Simulation summary

PBEsol on rescaled r²SCAN geometries run on Cu (Fm-3m), cleavage through a sheet of Zn on Cu sites in the (111) plane, 4.52 Zn per nm² or 1 per 4 primitive cells of the plane, neutral cell, cut between atomic planes 2.06 Å apart (remark: the same calculation in r2SCAN missed its lab check) finished: change in relaxed cleavage energy per zinc atom (energy of segregation from the crystal to the cleaved surface, negative means embrittlement) = -0.28 eV, relative change in relaxed work of separation with respect to the pure crystal = -6.1 %